PET-OMAD-S (machine-learned potential) run on Bi8Te3 (space group R-3m), at 6 GPa finished: atomic volume = 30.2 Å3/atom
DFT-PBEsol run on Ir4Cu3Al (space group I4/mmm) finished: average DOS within approximately ±0.2 eV of the Fermi level = 1.343 states/eV per atom, modulus of rigidity (Hill average) = 87.37 GPa, isotropic Young's modulus in the Voigt–Reuss–Hill (VRH) scheme = 235.9 GPa, C11 = 432.0 GPa, C12 = 116.2 GPa, C13 = 240.6 GPa
PET-OMat-S (machine-learned potential) run on Hf-Fe-Cd compound Hf2FeCd (space group P4/mmm, #123) finished: bulk modulus B = 104 GPa
DFT-HSE06 run on Pd-Au-Ag-Sn compound PdAuAg2Sn6 (space group P2, #3) finished: calculated bandgap energy = 0.00 eV
DFT (LDA) run on C2H6Hg2O6S2 (space group C2/c, #15) finished: directional harmonic mean hole mass ⟨1/mh*⟩⁻¹ = 2.048 m_0
DFT-PBEsol run on CO2 (space group Pa-3, #205) (remark: doubtful) finished: directional harmonic mean hole mass ⟨1/mh*⟩⁻¹ = 5.287 m_0
DFT-r2SCAN run on cesium titanium selenide (CsTiSe2) (space group C2/c, #15), -2% isotropic strain within the (100) plane finished: largest local spin magnetic moment μ_spin = 0.877 μB, strain energy Es = 3.721 meV/atom, ⟨σ∥⟩ (tension positive) = -0.761 GPa
HSE06+D3 run on C14H12N2S4 (space group P-1, #2), pressure: 2 GPa finished: calculated bandgap energy = 1.66 eV
TASK run on Co-Ni compound CoNi (space group P-3m1, #164) finished: average DOS within approximately ±0.2 eV of the Fermi level = 0.863 states/eV per atom, average vF = 3.483 10⁵ m/s, spin polarisation in the vicinity of the Fermi level = -72.17 %, largest local spin magnetic moment μ_spin = 1.848 μB [measured: CoNi (Fm-3m): ordered moment = 1.8 μB (for Co, neutron diffraction)]
GW (G0W0@HSE06) run on calcium manganese selenide (Ca2MnSe3) (space group Cmcm, #63), (001)-layered antiferromagnetic order finished: calculated min. direct gap = 3.578 eV
DFT-HSE06 run on lead tin sulfide (Pb3SnS4) (space group C2/c, #15), -1.5% axial strain in the [001] direction (remark: doubtful: the cell may not be fully relaxed) finished: smallest first-neighbour distance of tin = 2.883 Å, longest Sn–X distance (X = first-shell neighbor) = 2.968 Å
DFT-r2SCAN run on zinc indium gallium oxide (Zn4InGaO7) (space group P6_3/mmc, #194) finished: atomic volume = 11.8 Å3/atom